DFT results

β-cesium tin tribromide
functional: r2SCAN
ΔH$_{f}$: -1.36 eV/atom

Na3As7 (space group R3m)
functional: r2SCAN+rVV10
ΔH$_{f}$: -0.28 eV/atom

AcPo (space group Fm$\bar{3}$m)
functional: r2SCAN+rVV10
ΔH$_{f}$: -1.42 eV/atom

cubic Laves phase CuBe$_{2}$
functional: r2SCAN
ΔH$_{f}$: -0.15 eV/atom